Simulation summary

| Formula | Symmetry | Theory | Remark | Energy of mixing from LiLuTe2 and AgLuTe2 in the P-3m1 structure [meV/atom] |
|---|---|---|---|---|
| LiAgLu2Te4 | P2/m | r2SCAN meta-GGA | - | 1.566 |
| LiAg3Lu4Te8 | P-3m1, No. 164 | HSE06 hybrid DFT | doubtful: the cell may not be fully relaxed | 1.715 |